* AuCu4Al5 (Cm): PET-OMat-S (machine-learned potential) cell volume per atom 14.8 Å³ per atom